Q: What does r²SCAN give for an interstitial Br atom (Br$_{i}$) in Ru$_2$Al$_3$ intermetallic [No. 139] (most stable site, Br next to 2 Al and 4 Ru, host Al displaced off the lattice sites, Br taken from HBr with release of H2) (remark: not checked against measurements; the small cell strains the interstitial, raising its energy)?
A: The solution energy (without zero-point energy) is 6.81 eV and the solution energy (with zero-point energy) is 6.83 eV.

Q: What does optB86b-vdW on r²SCAN geometries give for Rh on Si's site in TaSi2 [P6222] (rich limits set by the pure elements or spontaneous vacancies, ignoring other compounds) (remark: not checked against measurements)?
A: The solution energy (Ta-rich, Rh from bulk Rh) is -0.06 eV and the solution energy (Si-rich, Rh from bulk Rh) is 0.62 eV.

Q: What does PBEsol on r²SCAN geometries give for Mn at the vanadium position (Mn$_{V}$) in vanadium nitride (V$_2$N) [No. 162] (rich limits set by the pure elements or spontaneous vacancies, ignoring other compounds) (remark: not checked against measurements)?
A: The solution energy (V-rich, Mn from bulk Mn) is 1.26 eV and the solution energy (N-rich, Mn from bulk Mn) is -0.43 eV.

Q: What does PBEsol on r²SCAN geometries give for In at the Si position (In$_{Si}$) in titanium silicide (TiSi$_2$) [No. 63] (the lowest of the inequivalent sites, rich limits set by the pure elements or spontaneous vacancies, ignoring other compounds) (remark: not checked against measurements)?
A: The solution energy (Ti-rich, In from bulk In) is 0.43 eV and the solution energy (Si-rich, In from bulk In) is 1.44 eV.

Q: What does RPBE on r²SCAN geometries give for Pd on N's site in TiAlN2 [I41/amd] (an ordered alloy) (remark: not checked against measurements)?
A: The solution energy (against bulk Pd and N2) is 7.24 eV.

Task: estimate the r²SCAN result for an added titanium atom in amorphous SiOₓ at x = 1.5 (charge +3, Fermi level at mid-gap, mean over cells' lowest sites) (remark: not checked against measurements; the glass is a bond-switching model; the glass settled further in some cells).
Answer: solution energy (against bulk Ti) 5.55 eV and solution energy (against a free Ti atom) 0.91 eV

Task: estimate the PBE0-D3(BJ) on r²SCAN+rVV10 geometries result for one N2 molecule in Ta$_3$N$_5$ in the amorphous state (at one cell's lowest site, centred 1.84 Å from the nearest atom of the undisturbed glass, closest contact N to N 2.31 Å) (remark: not checked against measurements; a learned potential made the glass; bonds of the glass change; for the intact gas, which may also react with the glass).
Answer: solution energy (from the free gas, negative if bound) 1.08 eV

Task: estimate the RPBE on r²SCAN geometries result for Nb at the Mo position (Nb$_{Mo}$) in molybdenum phosphide (MoP) [No. 187] (rich limits set by the pure elements or spontaneous vacancies, ignoring other compounds) (remark: not checked against measurements).
Answer: solution energy (Mo-rich, Nb from bulk Nb) -0.58 eV and solution energy (P-rich, Nb from bulk Nb) -1.83 eV

Task: estimate the r²SCAN result for Ni at the Nb position (Ni$_{Nb}$) in niobium nitride (NbN) [No. 187] (remark: not checked against measurements).
Answer: solution energy (against bulk Ni and bulk Nb) 3.68 eV

Task: estimate the DD-PBE0 on r²SCAN geometries result for an added silver atom in amorphous SiOₓ at x = 1.5 (charge -1, Fermi level at mid-gap, mean over cells' lowest sites) (remark: not checked against measurements; the glass is a bond-switching model).
Answer: solution energy (against a free Ag atom) 0.82 eV

Q: What does RPBE on r²SCAN geometries give for Zn at the C position (Zn$_{C}$) in niobium carbide (NbC) [No. 225] (remark: not checked against measurements; the ideal crystal is unstable in this method)?
A: The solution energy (against bulk Zn and diamond) is 3.25 eV.

Q: What does r²SCAN+rVV10 on r²SCAN geometries give for Ni interstitial in a-GeS$_2$ (charge +2, Fermi level at mid-gap, mean over cells' lowest sites) (remark: not checked against measurements; a learned potential made the glass; the guest binds to a flaw of the glass in some cells)?
A: The solution energy (against bulk Ni) is 1.37 eV and the solution energy (against a free Ni atom) is -3.48 eV.

Q: What does r²SCAN+rVV10 on rescaled r²SCAN geometries give for an interstitial Cl atom (Cl$_{i}$) in tantalum carbide (Ta$_2$C) [No. 164] (most stable site, Cl taken from Cl2 gas) (remark: not checked against measurements; the lowest interstitial has a host atom off its site, which may take a high barrier to reach; in the undisturbed crystal it would dissolve less, bind to vacancies more strongly and perhaps move faster)?
A: The solution energy (without zero-point energy) is 4.49 eV and the solution energy (with zero-point energy from r2SCAN) is 4.54 eV.

Q: What does r²SCAN give for an extra Y atom in amorphous fluorosilicate glass (SiOF) with 7% F (charge 0, mean over cells' lowest sites) (remark: not checked against measurements; the glass is a bond-switching model; charge or spin leaves the guest in some cells)?
A: The solution energy (against bulk Y) is 0.53 eV and the solution energy (against a free Y atom) is -3.59 eV.

Task: estimate the RPBE on r²SCAN geometries result for Mn on Si's site in NiSi2 [Fm-3m] (remark: not checked against measurements).
Answer: solution energy (against bulk Mn and bulk Si) -0.17 eV

Task: estimate the r²SCAN+rVV10 on r²SCAN geometries result for an extra Ni atom in phosphosilicate glass with one P to eight Si (charge -1, Fermi level at mid-gap, mean over cells' lowest sites) (remark: not checked against measurements; the glass is a bond-switching model).
Answer: solution energy (against bulk Ni) 3.32 eV and solution energy (against a free Ni atom) -1.52 eV